Calculated properties

At the r²SCAN+D3(BJ) level, a neutral molybdenum vacancy defect (site 1 of 4) in monoclinic Mo₄S₃Se₃Te₂ (Cm) (24-atom supercell, referenced to the pure elements) shows a defect formation enthalpy ΔH_f of 5.64 eV. According to r²SCAN+D3(BJ)-ATM, a neutral gold vacancy defect (13-fold site) in orthorhombic Au₄CuGa₂ (Pbam) (28-atom supercell, referenced to the pure elements) has a defect formation enthalpy ΔH_f of 0.49 eV. At the MACE-MPA-0+D3(BJ) (machine-learned potential) level, a neutral oxygen vacancy defect (next to 1 Hf and 1 Zr) in tetragonal Hf₃ZrO₈ (I4̄2m) (24-atom supercell, referenced to the pure elements) shows a defect formation enthalpy ΔH_f of 5.93 eV. At the rev-vdW-DF2 level, a neutral silver vacancy defect in monoclinic AgSn₂InTe₄ (P2/m) (32-atom supercell, referenced to the pure elements) (remark: doubtful: it includes the strain energy of another functional's geometry) shows a defect formation enthalpy ΔH_f of 0.28 eV. According to r2SCAN, a neutral gallium-on-magnesium antisite in trigonal MgGa₂SnO₆ (P3̄m1) (40-atom supercell, referenced to the pure elements) has a defect formation enthalpy ΔH_f of 1.87 eV. At the r2SCAN level, a neutral nitrogen vacancy defect (next to 3 Nb and 3 Ti) in trigonal TiNbWN₃ (P3m1) (24-atom supercell, referenced to the pure elements) shows a defect formation enthalpy ΔH_f of 4.63 eV. At the HSE06 level, a neutral tellurium-on-selenium antisite (site 1 of 3) in tetragonal Pb₆SSe₃Te₂ (P4mm) (24-atom supercell, referenced to the pure elements) shows a defect formation enthalpy ΔH_f of 0.35 eV. At the r2SCAN level, a neutral antimony vacancy defect in hexagonal Sc₃C₂Sb (P6₃/mmc) (36-atom supercell, referenced to the pure elements) shows a defect formation enthalpy ΔH_f of 1.07 eV. According to r²SCAN+D3(BJ)-ATM, a neutral indium-on-aluminum antisite in monoclinic InGa₃Al₂P₆ (C2) (36-atom supercell, referenced to the pure elements) (remark: doubtful: it includes the strain energy of another functional's geometry) has a defect formation enthalpy ΔH_f of 0.84 eV. According to MS0, a neutral mercury vacancy defect (site 1 of 3) in monoclinic Hg₃Zn₂Se₅ (Cm) (30-atom supercell, referenced to the pure elements) (remark: doubtful: it includes the strain energy of another functional's geometry) has a defect formation enthalpy ΔH_f of 1.90 eV. At the optB88-vdW level, the neutral copper interstitial in monoclinic CdHg₂S₃ (C2) (24-atom supercell, referenced to the pure elements) (remark: doubtful: it includes the strain energy of another functional's geometry) shows a defect formation enthalpy ΔH_f of 1.16 eV. At the PBEsol level, a neutral Al-on-As antisite (next to 1 Al, 1 Ga and 2 In) in In2GaAl3As6 (P31m) (36-atom cell, from the pure elements) (remark: doubtful) shows a defect formation enthalpy ΔH_f of 2.51 eV. At the r²SCAN+SOC level, a neutral carbon-on-germanium antisite in rhombohedral GeSi₃C (R3̄m) (40-atom supercell, referenced to the pure elements) shows a defect formation enthalpy ΔH_f of 4.41 eV. At the PBEsol level, a neutral Ta vacancy in Zr5TaC2N4 (P-6m2) (48-atom cell, from the pure elements) shows a defect formation enthalpy ΔH_f of 4.28 eV. According to r²SCAN+rVV10, a neutral Ni-on-Cu antisite (site 3 of 3) in Pt2NiCu5 (Pbam) (32-atom cell, from the pure elements) has a defect formation enthalpy ΔH_f of 0.27 eV. According to r2SCAN, a neutral gallium vacancy defect (site 2 of 3) in tetragonal Sr₂Rh₃PtGa₄ (P4̄m2) (30-atom supercell, referenced to the pure elements) has a defect formation enthalpy ΔH_f of 2.09 eV.